Calculated properties

compound & space group & theory & result & expt. \\
\hline
wurtzite magnesium monosulfide & - & r²SCAN+rVV10 & formation energy from the elements -1.65 eV per atom & MgS (Fm-3m): formation enthalpy = -346 kJ/mol (298.15 K) \\
orthorhombic HfTi$_2$O & Cmmm & phonons alone in PBEsol, at 300 K & electron mean free path λ (300 K) 7.3 nm & - \\